Simulation summary

Al3Pd (P21/m) by r²SCAN -> RMS Fermi velocity vF,rms 7.89 10⁵ m/s, a-axis plasma energy ħω_p 6.70 eV, b-axis plasma frequency 4.77 eV, c-axis plasma frequency 4.29 eV
ThCu5Al7 (Imm2) by r²SCAN -> RMS Fermi velocity vF,rms 6.18 10⁵ m/s, a-axis plasma energy ħω_p 4.45 eV, b-axis plasma frequency 3.75 eV, c-axis plasma frequency 3.27 eV
Al3CdSr (I-4m2) by r²SCAN -> RMS Fermi velocity vF,rms 8.96 10⁵ m/s, a-axis plasma energy ħω_p 5.10 eV, b-axis plasma frequency 5.10 eV, c-axis plasma frequency 2.97 eV
Cu3KSb2 (C2/m) by r²SCAN -> RMS Fermi velocity vF,rms 5.68 10⁵ m/s, a-axis plasma energy ħω_p 2.98 eV, b-axis plasma frequency 5.28 eV, c-axis plasma frequency 2.16 eV
LaCu (Pnma) by r²SCAN -> RMS Fermi velocity vF,rms 3.21 10⁵ m/s, a-axis plasma energy ħω_p 2.85 eV, b-axis plasma frequency 2.14 eV, c-axis plasma frequency 2.34 eV
Al4AuErSi2 (R-3m) by r²SCAN -> RMS Fermi velocity vF,rms 8.50 10⁵ m/s
AlCoSc (Amm2) by r²SCAN -> RMS Fermi velocity vF,rms 1.72 10⁵ m/s, a-axis plasma energy ħω_p 1.23 eV, b-axis plasma frequency 1.88 eV, c-axis plasma frequency 1.87 eV
Al5CoMn (P4/mmm) by r²SCAN -> RMS Fermi velocity vF,rms 7.30 10⁵ m/s, a-axis plasma energy ħω_p 5.21 eV, b-axis plasma frequency 5.21 eV, c-axis plasma frequency 4.96 eV